Simulation summary

The (111) surface of SrPd4Bi12 (Im-3) was studied in r²SCAN+rVV10, where its surface formation energy equals 0.7 J/m2.
Co3Pd5 (P4/mmm) was studied in r²SCAN+rVV10, where its volume equals 13 Å³/atom.
Within derived from HSE06 and from a hydrogen-like model (on r²SCAN's band mass), a Zn-on-In substitution in In2AlP3 (I-4m2) is found to have a depth of the dopant acceptor level from the nearest band edge of 0.05 eV.
Within r²SCAN, Mg2CuZn (Fm-3m) is found to have a volume of 16 Å³/atom.
Within HSEsol, Cu8MgBe15Ga8Te32 (P-4) is found to have a theoretical band gap of 1.6 eV.
Within r²SCAN, a neutral N vacancy in Ti3B3N (Cmcm) is found to have a change in net spin moment caused by a single vacancy of 0.00 Bohr magnetons.
Within r²SCAN, Tb2Cd7 (P-3m1) is found to have a G-modulus of 19 GPa and an E-modulus of 51 GPa.
Within r²SCAN+rVV10, the CaBiO3 (10-3) surface (P21/c) (remark: may be polar) is found to have a surface formation energy of 1.0 J/m2.
the LuMg2SbO6 (10-14) surface (R3) was studied in r²SCAN (remark: may be polar), where its surface formation energy equals 1.8 J/m2.
the hexagonal Pd2Ge (11-21) surface was studied in r²SCAN, where its r²SCAN adsorption energy E_ads of molecularly adsorbed H2S equals -0.84 eV.
Within r²SCAN, SrCuScTe3 (Cmcm) is found to have a compression modulus of 43 GPa.
the NaInSi2O6 (100) surface (C2/c) was studied in r²SCAN, where its surface formation energy equals 1.2 J/m2.
Within r²SCAN+rVV10, AgCdAlTe3 (P-4) is found to have a D_calc of 5.52 g/cm^3, an energy relative to competing phases of 10 meV per atom and a cohesion energy of 3.05 eV atom⁻¹.
the MnRuAs (11-21) surface (P-62m) was studied in r²SCAN, where its r²SCAN adsorption energy of H equals -0.77 eV, its *CO adsorption energy ΔE from r2SCAN equals -2.17 eV and its E_ads(H) − E_ads(CO) (r²SCAN) equals 1.40 eV.
chalcopyrite MgSnSb2 was studied in HSEsol, where its magnetic moment equals 0.0 μB/atom.
Within r²SCAN, CaRh6SiAs3 (P-6m2) is found to have a compression modulus of 193 GPa.